Calculated properties

r2SCAN meta-GGA run on BaCaZnIn in F-43m, neutral vacant Zn site (VZn), 32-atom simulation cell, with respect to the elemental phases finished: defect formation energy = 0.41 eV
DFT-LDA run on SrAgIn2 in Cmcm, neutral In-on-Sr antisite, 32-atom cell, from the pure elements (remark: doubtful: it includes the strain energy of another functional's geometry) finished: defect formation energy = 1.92 eV
rev-vdW-DF2 run on Hf4C3S in R-3m, neutral H interstitial, 32-atom cell, from the pure elements (remark: doubtful: it includes the strain energy of another functional's geometry) finished: defect formation energy = 1.16 eV
r²SCAN+SOC run on Sc3Pd4Ag in R-3m, neutral Pd vacancy (next to 3 Ag, 6 Pd and 5 Sc), 32-atom cell, from the pure elements (remark: doubtful) finished: defect formation energy = 1.46 eV
DFT (PBEsol) run on Zr3MnAl3Si2 in P-62m, neutral vacant Zr site (VZr), 27-atom simulation cell, with respect to the elemental phases finished: defect formation energy = 3.20 eV
MACE-MPA-0 (machine-learned potential) run on La2Co3RuGe4 in P-4m2, neutral vacant Co site (VCo) (site 2 of 3), 30-atom simulation cell, with respect to the elemental phases finished: defect formation energy = 0.82 eV
DFT (PBEsol) run on Ti5Ru6Zn in Immm, neutral Zn-on-Ru antisite defect (ZnRu) (next to 6 Ru, 6 Ti and 2 Zn), 24-atom simulation cell, with respect to the elemental phases finished: defect formation energy = 0.77 eV
SevenNet-0 (machine-learned potential) run on In5AsSb4 in Cm, neutral In-on-Sb antisite defect (InSb) (site 2 of 4), 30-atom simulation cell, with respect to the elemental phases finished: defect formation energy = 0.78 eV
DFT (PBEsol) run on Zr5Ti3N8 in Cmm2, neutral vacant Zr site (VZr) (site 4 of 4), 32-atom simulation cell, with respect to the elemental phases finished: defect formation energy = 3.36 eV
rVV10 run on W3MoSeTe7 in P3m1, neutral vacant W site (VW) (site 2 of 3), 36-atom simulation cell, with respect to the elemental phases finished: defect formation energy = 2.39 eV
r2SCAN meta-GGA run on Mg2Pb5S4Se3 in R3m, neutral Se self-interstitial (Se_i), 42-atom simulation cell, with respect to the elemental phases finished: defect formation energy = 1.55 eV
DFT (PBEsol) run on Ba4FeBi3O12 in Im-3m, neutral vacant O site (VO) (next to 2 Bi), 40-atom simulation cell, with respect to the elemental phases (remark: doubtful) finished: defect formation energy = 1.95 eV